DFT results

| Compound | Symmetry | Theory | L* | CIE 1976 a* coordinate | CIE 1976 b* coordinate | CIELAB chroma |
|---|---|---|---|---|---|---|
| AgGe₄Te₅ | No. 139 | r2SCAN+rVV10 | 90 | 1 | -1 | 2 |
| Au₃Ca₂PdZn₄ | No. 115 | r2SCAN | 87 | -1 | 5 | 5 |
| Ag₂La₈Rh | No. 12 | r2SCAN | 83 | 0.00 | 7 | 7 |
| BaPdS₃Zr | No. 11 | r2SCAN | 63 | -2 | 2 | 2 |
| CGaLa₂Y | No. 123 | r2SCAN | 76 | -1 | 3 | 3 |
| La3Rh4Al2 | C2/m | r2SCAN | 78 | 0.00 | 1 | 1 |
| Ag₈AlGa₂ | No. 12 | r2SCAN | 89 | 0.00 | 5 | 5 |
| Pd₆ScY₅ | No. 71 | r2SCAN | 75 | 6 | 17 | 18 |
| CSb₃Ti₅ | No. 193 | r2SCAN | 76 | -1 | 3 | 3 |
| Pt₂Sn₂Zn₃ | No. 194 | r2SCAN | 79 | 3 | 0.00 | 3 |
| BaSr₂ | No. 166 | r2SCAN | 79 | -2 | -4 | 4 |
| Ir₃Se₂Te₄ | No. 12 | r2SCAN | 75 | 0.00 | -2 | 2 |
| RbZnSbTe3 | Cmcm | r2SCAN+rVV10 | 73 | -4 | 5 | 6 |
| AgInGaBi | F-43m | r2SCAN | 93 | -1 | 0.00 | 1 |
| BaScSb | I4/mmm | r2SCAN+rVV10 | 67 | -3 | 2 | 4 |
| ZrTiNi2 | Amm2 | r2SCAN | 78 | 0.00 | 1 | 1 |
| UOBr | R-3m | r2SCAN+rVV10 | 49 | 8 | 16 | 18 |
| Au₂Pd₂Sc | No. 12 | r2SCAN | 77 | -4 | 3 | 5 |
| C₂GaSV₄ | No. 187 | r2SCAN | 77 | -2 | 3 | 4 |
| AsAu₅Pd₆ | No. 71 | r2SCAN | 81 | 1 | 6 | 6 |
| CuGe₂Sc₂ | No. 127 | r2SCAN | 74 | -2 | 2 | 3 |
| STi₃ | No. 82 | r2SCAN | 80 | -1 | 4 | 4 |
| NbPtGa | P63/mmc | r2SCAN | 79 | 1 | 1 | 2 |
| Ga₇Sc | No. 225 | r2SCAN | 92 | 2 | 1 | 2 |
| ordered Ba₀.₅Ca₀.₅PdAl₂ | No. 38 | r2SCAN | 73 | 4 | 0.00 | 4 |
| AuMg₃Zn₈ | No. 160 | r2SCAN | 90 | 0.00 | -1 | 1 |
| AuBi₆Rh | No. 148 | r2SCAN+rVV10 | 86 | 1 | 2 | 2 |
| BaCuInSn₂ | No. 44 | r2SCAN | 81 | 0.00 | -2 | 2 |
| Ga₄Ge₃MgSr₂ | No. 115 | r2SCAN | 82 | -2 | 2 | 3 |
| TaIr2Ge2 | Pnnm | r2SCAN | 76 | -1 | 0.00 | 1 |
| TaMoMn4 | F-43m | r2SCAN | 80 | 0.00 | 1 | 1 |
| Sn2TaS2 | P63/mmc | r2SCAN+rVV10 | 82 | 0.00 | 1 | 1 |